First-principles data

Formula, Space group, Method, Result
actinium plutonium sulfide (Ac5Pu2S12), "C2/m, monoclinic", r2SCAN+rVV10, Ac 6d PDOS per atom integrated over occupied states 1.7; Ac 5f PDOS per atom integrated over occupied states 0.5; occupied Ac 5f band center relative to the valence band maximum -2.38 eV; Pu 6d PDOS per atom integrated over occupied states 2.5; Pu 5f PDOS per atom integrated over occupied states 5.0; occupied Pu 5f band center relative to the valence band maximum -1.35 eV
intermetallic Sc2CrMn3, "P6_3/mmc, hexagonal", r2SCAN, Sc 3d PDOS per atom integrated over occupied states 1.9; mean energy of the filled scandium 3d states measured from the Fermi level -1.46 eV; Cr 3d PDOS per atom integrated over occupied states 5.0; mean energy of the filled chromium 3d states measured from the Fermi level -2.24 eV; Mn 3d PDOS per atom integrated over occupied states 5.6; mean energy of the filled manganese 3d states measured from the Fermi level -2.91 eV
manganese niobium vanadium oxide (Mn2NbV3O12), "C2/m, monoclinic", r2SCAN+U, O 2p PDOS per atom integrated over occupied states 4.8; occupied O 2p band center relative to the valence band maximum -3.90 eV
ZrPt9Zn2, P4/mmm, r2SCAN, Zr 4d PDOS per atom integrated over occupied states 3.0; mean energy of the filled zirconium 4d states measured from the Fermi level -3.67 eV; Pt 5d PDOS per atom integrated over occupied states 9.0; mean energy of the filled platinum 5d states measured from the Fermi level -3.39 eV; Zn 3d PDOS per atom integrated over occupied states 10; mean energy of the filled zinc 3d states measured from the Fermi level -7.02 eV
PtPd6CaSr2B2, "R-3m, rhombohedral", r2SCAN, Pd 4d PDOS per atom integrated over occupied states 9.3; mean energy of the filled palladium 4d states measured from the Fermi level -3.57 eV; Pt 5d PDOS per atom integrated over occupied states 9.3; mean energy of the filled platinum 5d states measured from the Fermi level -2.67 eV; B 2p PDOS per atom integrated over occupied states 2.5; mean energy of the filled boron 2p states measured from the Fermi level -4.57 eV
strontium lanthanum scandium oxide (SrLaScO4), "I4mm, tetragonal", r2SCAN, La 5d PDOS per atom integrated over occupied states 1.2; occupied La 5d band center relative to the valence band maximum -1.88 eV; La 4f PDOS per atom integrated over occupied states 0.2; occupied La 4f band center relative to the valence band maximum -1.14 eV; Sc 3d PDOS per atom integrated over occupied states 1.2; occupied Sc 3d band center relative to the valence band maximum -2.28 eV
Ba3Pd3Sn, Cmcm, r2SCAN, Ba 5p PDOS per atom integrated over occupied states 6.0; mean energy of the filled barium 5p states measured from the Fermi level -13.96 eV; Pd 4d PDOS per atom integrated over occupied states 9.6; mean energy of the filled palladium 4d states measured from the Fermi level -2.66 eV; Sn 5s PDOS per atom integrated over occupied states 1.6; mean energy of the filled tin 5s states measured from the Fermi level -7.17 eV
Ag2TeO3, "P2_1/c, monoclinic", r2SCAN, Ag 4d PDOS per atom integrated over occupied states 9.9; occupied Ag 4d band center relative to the valence band maximum -1.98 eV; Te 5s PDOS per atom integrated over occupied states 1.3; occupied Te 5s band center relative to the valence band maximum -8.81 eV; Te 5p PDOS per atom integrated over occupied states 2.0; occupied Te 5p band center relative to the valence band maximum -4.76 eV
intermetallic Rh2Zn11, "I-43m, cubic", r2SCAN, Rh 4d PDOS per atom integrated over occupied states 8.9; mean energy of the filled rhodium 4d states measured from the Fermi level -2.46 eV; Zn 3d PDOS per atom integrated over occupied states 10; mean energy of the filled zinc 3d states measured from the Fermi level -7.50 eV
potassium thallium yttrium chloride (KTl2YCl6), "P2_1/c, monoclinic", r2SCAN+rVV10, Cl 3p PDOS per atom integrated over occupied states 5.5; occupied Cl 3p band center relative to the valence band maximum -1.59 eV
Zr3PTe3, P21/m, r2SCAN+rVV10, Zr 4d PDOS per atom integrated over occupied states 3.1; mean energy of the filled zirconium 4d states measured from the Fermi level -3.01 eV; P 3p PDOS per atom integrated over occupied states 3.7; mean energy of the filled phosphorus 3p states measured from the Fermi level -4.41 eV; Te 5s PDOS per atom integrated over occupied states 1.8; mean energy of the filled tellurium 5s states measured from the Fermi level -11.57 eV
ReGe2, C2/m, r2SCAN, Re 5d PDOS per atom integrated over occupied states 6.1; mean energy of the filled rhenium 5d states measured from the Fermi level -2.57 eV; Ge 4s PDOS per atom integrated over occupied states 1.4; mean energy of the filled germanium 4s states measured from the Fermi level -8.52 eV; Ge 4p PDOS per atom integrated over occupied states 2.6; mean energy of the filled germanium 4p states measured from the Fermi level -3.65 eV
Ta6AlGe, Pm-3, r2SCAN, Ge 4p PDOS per atom integrated over occupied states 3.0; mean energy of the filled germanium 4p states measured from the Fermi level -3.69 eV
YAuOSe, P4/nmm, r2SCAN, Se 4p PDOS per atom integrated over occupied states 4.7; occupied Se 4p band center relative to the valence band maximum -2.51 eV
cerium magnesium silicide (Ce2MgSi2), "P4/mbm, tetragonal", r2SCAN, Ce 5d PDOS per atom integrated over occupied states 2.4; mean energy of the filled cerium 5d states measured from the Fermi level -1.94 eV; Ce 4f PDOS per atom integrated over occupied states 1.1; mean energy of the filled cerium 4f states measured from the Fermi level -0.33 eV; Si 3p PDOS per atom integrated over occupied states 3.0; mean energy of the filled silicon 3p states measured from the Fermi level -2.25 eV
calcium tantalum oxide (Ca3Ta2O8), "Cmce, orthorhombic", r2SCAN, Ta 5d PDOS per atom integrated over occupied states 2.5; occupied Ta 5d band center relative to the valence band maximum -2.76 eV; O 2p PDOS per atom integrated over occupied states 5.0; occupied O 2p band center relative to the valence band maximum -1.70 eV
Ti6Ru5Ga, Immm, r2SCAN, Ga 4p PDOS per atom integrated over occupied states 2.7; mean energy of the filled gallium 4p states measured from the Fermi level -3.38 eV
ytterbium rhodium germanide (YbRh2Ge2), "I4/mmm, tetragonal", r2SCAN, Yb 5d PDOS per atom integrated over occupied states 1.8; mean energy of the filled ytterbium 5d states measured from the Fermi level -4.31 eV; Yb 4f PDOS per atom integrated over occupied states 13.7; mean energy of the filled ytterbium 4f states measured from the Fermi level -0.34 eV; Rh 4d PDOS per atom integrated over occupied states 8.4; mean energy of the filled rhodium 4d states measured from the Fermi level -3.10 eV
iron germanide (Fe9Ge), "C2/m, monoclinic", r2SCAN, Fe 3d PDOS per atom integrated over occupied states 6.8; mean energy of the filled iron 3d states measured from the Fermi level -2.37 eV; Ge 4s PDOS per atom integrated over occupied states 1.5; mean energy of the filled germanium 4s states measured from the Fermi level -9.92 eV; Ge 4p PDOS per atom integrated over occupied states 3.4; mean energy of the filled germanium 4p states measured from the Fermi level -4.54 eV
Cs2YScTe4, P2/m, r2SCAN+rVV10, Te 5p PDOS per atom integrated over occupied states 4.9; occupied Te 5p band center relative to the valence band maximum -1.81 eV
RhLa4PTe2, "P2/m, monoclinic", r2SCAN+rVV10, La 5d PDOS per atom integrated over occupied states 2.0; La 4f PDOS per atom integrated over occupied states 0.2; mean energy of the filled lanthanum 4f states measured from the Fermi level -2.26 eV; Rh 4d PDOS per atom integrated over occupied states 8.4; mean energy of the filled rhodium 4d states measured from the Fermi level -2.59 eV; P 3p PDOS per atom integrated over occupied states 3.8
ScAlB2O6, "R-3, rhombohedral", r2SCAN, Sc 3d PDOS per atom integrated over occupied states 1.1; occupied Sc 3d band center relative to the valence band maximum -3.00 eV; Al 3p PDOS per atom integrated over occupied states 0.7; occupied Al 3p band center relative to the valence band maximum -4.50 eV; B 2p PDOS per atom integrated over occupied states 1.0; occupied B 2p band center relative to the valence band maximum -4.57 eV
C11H11F2NO3, "P2_1, monoclinic", r2SCAN+rVV10, N 2p PDOS per atom integrated over occupied states 3.8; occupied N 2p band center relative to the valence band maximum -5.69 eV; F 2p PDOS per atom integrated over occupied states 5.2; occupied F 2p band center relative to the valence band maximum -5.53 eV
Eu2BN2Br, R-3m, r2SCAN, N 2p PDOS per atom integrated over occupied states 4.1; occupied N 2p band center relative to the valence band maximum -4.79 eV; Br 4p PDOS per atom integrated over occupied states 5.3; occupied Br 4p band center relative to the valence band maximum -5.98 eV
C3H12Ga2N2Se7, "P2_1, monoclinic", r2SCAN+rVV10, N 2p PDOS per atom integrated over occupied states 3.8; occupied N 2p band center relative to the valence band maximum -8.98 eV; H 1s PDOS per atom integrated over occupied states 0.6; occupied H 1s band center relative to the valence band maximum -7.19 eV; Ga 4s PDOS per atom integrated over occupied states 1.0; occupied Ga 4s band center relative to the valence band maximum -7.02 eV
Ta3AuC2, P63/mmc, r2SCAN, Ta 5d PDOS per atom integrated over occupied states 3.8; mean energy of the filled tantalum 5d states measured from the Fermi level -4.19 eV; Au 5d PDOS per atom integrated over occupied states 9.5; mean energy of the filled gold 5d states measured from the Fermi level -4.89 eV; C 2p PDOS per atom integrated over occupied states 3.3; mean energy of the filled carbon 2p states measured from the Fermi level -5.36 eV
Au2InBi, R-3m, r2SCAN, Bi 6s PDOS per atom integrated over occupied states 1.9; mean energy of the filled bismuth 6s states measured from the Fermi level -10.96 eV; Bi 6p PDOS per atom integrated over occupied states 3.1; mean energy of the filled bismuth 6p states measured from the Fermi level -3.20 eV
manganese indium tin carbide (Mn4InSnC2), "P-6m2, hexagonal", r2SCAN, Mn 3d PDOS per atom integrated over occupied states 5.6; mean energy of the filled manganese 3d states measured from the Fermi level -2.98 eV; In 5s PDOS per atom integrated over occupied states 1.1; mean energy of the filled indium 5s states measured from the Fermi level -6.32 eV; In 5p PDOS per atom integrated over occupied states 2.3; mean energy of the filled indium 5p states measured from the Fermi level -3.97 eV
intermetallic PdAu3Zn6, "P2_1/m, monoclinic", r2SCAN, Pd 4d PDOS per atom integrated over occupied states 9.6; mean energy of the filled palladium 4d states measured from the Fermi level -3.23 eV; Au 5d PDOS per atom integrated over occupied states 9.8; mean energy of the filled gold 5d states measured from the Fermi level -5.22 eV; Zn 3d PDOS per atom integrated over occupied states 10; mean energy of the filled zinc 3d states measured from the Fermi level -7.83 eV
lanthanum iridium iodide (LaIrI), "P-3m1, trigonal", r2SCAN+rVV10, I 5p PDOS per atom integrated over occupied states 5.3; mean energy of the filled iodine 5p states measured from the Fermi level -3.41 eV
intermetallic TiNi14Ga, "P4/mmm, tetragonal", r2SCAN, Ti 3d PDOS per atom integrated over occupied states 3.0; mean energy of the filled titanium 3d states measured from the Fermi level -2.80 eV; Ni 3d PDOS per atom integrated over occupied states 8.8; mean energy of the filled nickel 3d states measured from the Fermi level -2.25 eV; Ga 4s PDOS per atom integrated over occupied states 1.3; mean energy of the filled gallium 4s states measured from the Fermi level -7.96 eV
cubic perovskite PdSrH3, -, r2SCAN, Pd 4d PDOS per atom integrated over occupied states 9.4; mean energy of the filled palladium 4d states measured from the Fermi level -3.79 eV; H 1s PDOS per atom integrated over occupied states 1.4; mean energy of the filled hydrogen 1s states measured from the Fermi level -5.66 eV